We ran PBE0-D3(BJ)//ωB97X-D3(BJ) on the gas-phase ion-pair formation e⁻ + InH2(hmds) → InH2⁺ + hmds⁻ + e⁻ (hmds: bis(trimethylsilyl)amido) (remark: not checked against measurements) and found that its minimum energy thermochemically required for the reaction at 0 K is 7.63 eV.
When the gas-phase dissociative ionization e⁻ + GaO → Ga + O⁺ + 2 e⁻ is calculated with PBE0-D3(BJ)//ωB97X-D3(BJ) (remark: not checked against measurements), the minimum energy thermochemically required for the reaction at 0 K is 17.86 eV.
When the gas-phase dissociative ionization e⁻ + CH3C≡CH → C2H⁺ + CH3 + 2 e⁻ (parent molecule: propyne) is calculated with r2SCAN-D4//ωB97X-D3(BJ), the minimum energy thermochemically required for the reaction at 0 K is 16.53 eV.
When the gas-phase dissociative ionization e⁻ + GeMe3(CF3) → GeMe2(CF3) + CH3⁺ + 2 e⁻ is calculated with B2GP-PLYP-D3(BJ)//ωB97X-D3(BJ) (remark: not checked against measurements), the minimum energy thermochemically required for the reaction at 0 K is 13.23 eV.
We ran r2SCAN-D4//ωB97X-D3(BJ) on the gas-phase ion-pair formation e⁻ + Si(iPr)Cl3 → SiCl3⁻ + iPr⁺ + e⁻ (remark: not checked against measurements) and found that its minimum energy thermochemically required for the reaction at 0 K is 8.07 eV.
When the gas-phase dissociative ionization e⁻ + TiCl3(OEt) → TiCl2(OEt) + Cl⁺ + 2 e⁻ is calculated with B2GP-PLYP-D3(BJ)//ωB97X-D3(BJ) (remark: not checked against measurements), the minimum energy thermochemically required for the reaction at 0 K is 17.05 eV.
When the gas-phase dissociative electron attachment e⁻ + Al(O)H → AlH⁻ + O is calculated with r2SCAN-D4//ωB97X-D3(BJ) (remark: not checked against measurements), the minimum energy thermochemically required for the reaction at 0 K is 5.00 eV.
We ran r2SCAN-D4//ωB97X-D3(BJ) on the gas-phase dissociative ionization e⁻ + CuCl(CNMe) → Cu(CNMe)⁺ + Cl + 2 e⁻ (CNMe: methyl isocyanide) (remark: not checked against measurements) and found that its minimum energy thermochemically required for the reaction at 0 K is 11.12 eV.